Computed values

Compound, Symmetry, Case, Functional, Mean density of states in a window of roughly ±0.4 eV centred on E_F [states/eV per atom]
AgRb₂Br₃Cl, "Amm2, No. 38", "point defect Se_Cl, 25% Se substitution", BEEF-vdW, 0.449